Calculations on B₂BaO₆Pb in R3̄ (ε_biax = +1% in the (101̄0) plane) with DFT (r2SCAN) yield a static dielectric constant of 12.5.

Calculations on AlAs₃Ga₃P in Pmm2 ((001) in-plane biaxial strain of +1.5%, no out-of-plane cell relaxation) with DFT-PBEsol (remark: doubtful) yield a static dielectric constant of 14.6.